We ran r2SCAN+rVV10 on a free-standing (210) film of 3 cation layers cut from antipolar orthorhombic (Pbca) HfO2 (indexed on a 10.0 × 5.2 × 5.0 Å cell, bare) (remark: not checked against measurements; it may have no barrier to the lower form; only metastable) and found that its magnitude of the difference between its faces' vacuum levels is 0.27 eV.

We ran PBEsol on r2SCAN+rVV10 geometries on a free-standing (011) slab of antipolar orthorhombic (Pbca) Hf$_{0.5}$Zr$_{0.5}$O$_2$ with 8 cation layers (Miller indices referred to a 10.0 × 5.2 × 5.1 Å cell, alternating Hf and Zr planes, 6 H$_2$O adsorbed per 73 Å² cell on each surface) (remark: not checked against measurements; some molecules are loosely bound and turn easily; sensitive to the arrangement of H) and found that its magnitude of the difference between its faces' vacuum levels is 0.14 eV.

We ran LDA on r2SCAN+rVV10 geometries on anatase TiO$_2$ (100) (bulk I41/amd, free-standing slab, 8 cation layers) (2×1 surface unit cell, area 72 Å², NH$_3$ adsorbed on both sides, 4 on each) (remark: not checked against measurements; sensitive to the arrangement of H) and found that its magnitude of the difference between its faces' vacuum levels is 0.00 eV.

When a free-standing (010) slab of monoclinic (P21/c) ZrO$_2$ with 6 cation layers (2 H$_2$O adsorbed on each surface per 27 Å² cell) is calculated with r2SCAN on r2SCAN+rVV10 geometries (remark: not checked against measurements; sensitive to the arrangement of H), the magnitude of the difference between its faces' vacuum levels is 0.00 eV.

When a free-standing (100) film of 6 cation layers cut from cubic (fluorite, Fm-3m) CeO2 (with 1 HCl taken up on each face per 29 Å² cell) is calculated with r2SCAN+rVV10 (remark: not checked against measurements; sensitive to the arrangement of H), the magnitude of the difference between its faces' vacuum levels is 0.00 eV and the change in ionisation energy from the bare film (from the bulk band edge, mean of both faces) is 0.65 eV.

We ran r2SCAN+rVV10 on an unsupported (0001) film of hexagonal (P-3m1) La$_2$O$_3$, 4 cation layers thick (indices based on a 3.9 × 3.9 × 6.1 Å unit cell, 2×2 supercell, coverage of 1 NH$_3$ per 53 Å² on each side) (remark: not checked against measurements; sensitive to the arrangement of H) and found that its magnitude of the difference between its faces' vacuum levels is 0.00 eV and its change in ionisation energy from the bare film (from the bulk band edge, mean of both faces) is -1.10 eV.

We ran LDA on r2SCAN+rVV10 geometries on a free-standing (110) film of 4 cation layers cut from rutile (P42/mnm) GeO2 (2×1 cell, with 2 HF taken up on each face per 36 Å² cell) (remark: not checked against measurements; sensitive to the arrangement of H) and found that its magnitude of the difference between its faces' vacuum levels is 0.00 eV.

We ran r2SCAN+rVV10 on a (110) slab in vacuum with 10 cation layers cleaved from bulk rock-salt ZnO (space group Fm-3m) (2×2 surface unit cell, area 51 Å², H$_2$O adsorbed on both sides, 3 on each) (remark: not checked against measurements; sensitive to the arrangement of H) and found that its magnitude of the difference between its faces' vacuum levels is 0.00 eV and its change in ionisation energy from the bare film (from the bulk band edge, mean of both faces) is -1.10 eV.